{"compound": "α-cristobalite SiO2(101) with 4.9 Cl per nm²", "system": "reaction MoCl5 → MoCl4(Cl)* + Cl* (in which the surface's Si-Cl bond parts, with what it took from the surface in brackets), 1.63 nm² cell", "method": "r2SCAN+rVV10", "remark": "not checked against measurements", "E(adsorbed products) − E(separated reactants) [eV]": -0.37}
{"compound": "clean TiN(100) surface", "system": "reaction C8H18O3P* + H2 → OctPO3H2 + H* at a full inhibitor layer of octylphosphonic acid (bound by OctPO3H2 → PC8H18O3* + ½ H2; 5.0 per nm²), slab cell with a surface area of 1.78 nm²", "method": "optB88-vdW//r2SCAN+rVV10", "remark": "r2SCAN+rVV10 missed its lab check on layers' densities and losses", "E(adsorbed products) − E(separated reactants) [eV]": 1.29, "reaction energy from the separated reactants to the separated products [eV]": 4.82, "E_des of the gaseous product [eV]": 3.53}
{"compound": "clean (110) surface of tungsten", "system": "reaction Hf(NMe2)4 → C8H23HfN4* + H* (by C-H scission; Hf(NMe2)4 = tetrakis(dimethylamido)hafnium) at a full inhibitor layer of diethyl disulfide (bound by Et2S2 → 2 C2H5S*; 2.7 per nm²), slab cell with a surface area of 1.48 nm²", "method": "rev-vdW-DF2//r2SCAN+rVV10", "remark": "not checked against measurements; a product has no bond to the surface, and might desorb; the inhibitors move aside, over an unknown barrier", "E(adsorbed products) − E(separated reactants) [eV]": 0.72}
{"compound": "NH2/H-terminated Si(100)-(2×1) (one of each per dimer, all NH2 on the same side of the dimer row)", "system": "reaction Si-H* + MoOCl4 → Si-Cl* + MoHOCl3, slab cell with a surface area of 1.18 nm²", "method": "HSE06-D3(BJ)//r2SCAN+rVV10", "remark": "not checked against measurements; its electronic state is in doubt", "E(adsorbed products) − E(separated reactants) [eV]": -1.05, "E_des of the gaseous product [eV]": 0.51}
{"compound": "a-Si2N2O with mixed termination (1.7 NH2 + 3.4 OH + 3.4 NH per nm²)", "system": "reaction Ru(dmbd)(CO)3 → Ru(dmbd)(CO)2* + CO (Ru(dmbd)(CO)3 = tricarbonyl(2,3-dimethylbutadiene)ruthenium), slab cell with a surface area of 1.18 nm²", "method": "rev-vdW-DF2//r2SCAN+rVV10", "remark": "not checked against measurements; its edge-sharing tetrahedra may be unusually reactive; one patch of a glass that a learned potential made; the slab has a lower form", "E(adsorbed products) − E(separated reactants) [eV]": 0.78, "reaction energy from the separated reactants to the separated products [eV]": 0.97, "E_des of the gaseous product [eV]": 0.19}
{"compound": "amorphous MoO3 with 4.1 OH per nm² (a model of molybdenum's native oxide)", "system": "reaction O-H* + MoCl5 → O-MoCl4* + HCl at a full inhibitor layer of butylphosphonic acid (bound by BuPO3H2 + OH* → PC4H10O3* + H2O; 3.4 per nm²), less one molecule per cell,, 1.46 nm² cell", "method": "r2SCAN+rVV10", "remark": "not checked against measurements; includes a rearrangement of the surface; one patch of a glass that a learned potential made; the reference layer relaxed to a lower form", "reaction energy from the separated reactants to the separated products [eV]": -0.10}
{"compound": "amorphous HfO2 with 6.7×10¹⁴ OH/cm²", "system": "reaction O-[C2H6ClSi]* + HfCl4 → O-HfCl3* + [C2H6ClSi]Cl at a full inhibitor layer of dichlorodimethylsilane (bound by SiMe2Cl2 + H* → SiC2H6Cl* + HCl; 3.3 per nm²), slab cell with a surface area of 1.19 nm²", "method": "HSE06-D3(BJ)//r2SCAN+rVV10", "remark": "not checked against measurements; one patch of a glass that a learned potential made", "E(adsorbed products) − E(separated reactants) [eV]": -0.20, "reaction energy from the separated reactants to the separated products [eV]": 0.46}
{"compound": "bare Ru(0001)", "system": "reaction AlHMe2 → AlHMe* + Me* (AlHMe2 = hydridodimethylaluminium), 1.01 nm² cell", "method": "r2SCAN+rVV10", "remark": "not checked against measurements; other bonds change too", "reaction energy to the adsorbed products relative to the separated reactants (annealed surface) [eV]": -3.74}
{"compound": "H-passivated Ge(100)-2×1 with each dimer atom bonded to one H", "system": "reaction Ge-H* + MoO2Cl2 → Ge-MoO2Cl* + HCl, slab cell with a surface area of 1.28 nm²", "method": "rev-vdW-DF2//r2SCAN+rVV10", "remark": "not checked against measurements", "E(adsorbed products) − E(separated reactants) [eV]": 0.21, "reaction energy from the separated reactants to the separated products [eV]": 0.40, "E_des of the gaseous product [eV]": 0.19}
{"compound": "hydroxylated rutile SnO2(110) with terminal and bridging OH at 4.7 and 4.7 per nm² respectively", "system": "reaction O-H* + MoCl5 → O-MoCl4* + HCl at a full inhibitor layer of (dimethylamino)trimethylsilane (bound by SiMe3(NMe2) + H* → SiC3H9* + C2H7N; 2.3 per nm²), slab cell with a surface area of 1.29 nm²", "method": "HSE06-D3(BJ)//r2SCAN+rVV10", "remark": "not checked against measurements; sensitive to the slab's thickness", "reaction energy from the separated reactants to the separated products [eV]": 1.16}
{"compound": "amorphous Si3N4 with 4.3 NH2 and 4.3 NH per nm²", "system": "reaction [C2H4S2]H* + Ru(EtCp)2 → [C2H4S2]Ru(EtCp)* + EtCpH (Ru(EtCp)2 = bis(ethylcyclopentadienyl)ruthenium) at a full inhibitor layer of 1,2-ethanedithiol (bound by ethanedithiol + NH2* → C2H5S2* + NH3; 3.4 per nm²), less one molecule per cell,, 1.16 nm² cell", "method": "optB88-vdW//r2SCAN+rVV10", "remark": "not checked against measurements; its edge-sharing tetrahedra may be unusually reactive; one patch of a glass that a learned potential made; the reference layer relaxed to a lower form; the slab has a lower form", "E(adsorbed products) − E(separated reactants) [eV]": -0.61, "reaction energy from the separated reactants to the separated products [eV]": 1.53}
{"compound": "model ruthenium native oxide, disordered RuO2 on Ru(0001), OH density 3.8 per nm²", "system": "reaction [C4H9S]* + MoCl5 → Cl* + [C4H9S]MoCl4 at a full inhibitor layer of butanethiol (bound by BuSH + OH* → C4H9S* + H2O; 3.8 per nm²), less one molecule per cell,, slab cell with a surface area of 1.57 nm²", "method": "r2SCAN+rVV10", "remark": "not checked against measurements; its electronic state is in doubt; one patch of a glass that a learned potential made; the reference layer relaxed to a lower form", "reaction energy from the separated reactants to the separated products [eV]": 0.36}
{"compound": "(0001)-oriented hexagonal La2O3 with a hydroxyl-terminated surface carrying 10.0 OH sites per nm²", "system": "reaction Ru(dmbd)(CO)3 → RuC9H10O3* (in which the surface's O-H bond parts; Ru(dmbd)(CO)3 = tricarbonyl(2,3-dimethylbutadiene)ruthenium), slab cell with a surface area of 1.20 nm²", "method": "r2SCAN+rVV10", "remark": "not checked against measurements; the slab has a lower form; the surface has many forms, and lower ones may exist", "E(adsorbed products) − E(separated reactants) [eV]": -1.31}
{"compound": "bare TiSi2 (C54) (001)", "system": "reaction C3H9Si* → CH3* + C2H6Si* at a full inhibitor layer of (dimethylamino)trimethylsilane (bound by SiMe3(NMe2) → SiC3H9* + C2H6N*; 1.3 per nm²), slab cell with a surface area of 1.57 nm²", "method": "RPBE//r2SCAN+rVV10", "remark": "r2SCAN+rVV10 missed its lab check on layers' densities and losses; the products may lie far above their lowest places; the slab has a lower form", "reaction energy ΔE, products in the adsorbed state [eV]": 0.63}
{"compound": "amorphous WO3 with 4.1 OH per nm² (a model of tungsten's native oxide), carrying the product of Ru(PhEt)(Et-chd) → Ru(PhEt)* + Et-chd", "system": "reaction Ru(PhEt)* + H2 → RuH(PhEt)* + H* (with that H on an atom that held the fragment), slab cell with a surface area of 1.46 nm²", "method": "r2SCAN+rVV10", "remark": "not checked against measurements; one patch of a glass that a learned potential made; the precursor's own reaction is doubtful", "E(adsorbed products) − E(separated reactants) [eV]": -0.25}
{"compound": "bare NiSi(010) slab cut from the Pnma cell with b as its shortest edge", "system": "reaction Hf(NMe2)4 → C8H23HfN4* + H* (by C-H scission; Hf(NMe2)4 = tetrakis(dimethylamido)hafnium) at a full inhibitor layer of aniline (bound by aniline → C6H6N* + H*; 2.7 per nm²), less one molecule per cell,, slab cell with a surface area of 1.13 nm²", "method": "r2SCAN+rVV10", "remark": "not checked against measurements; the slab has a lower form", "E(adsorbed products) − E(separated reactants) [eV]": -0.54}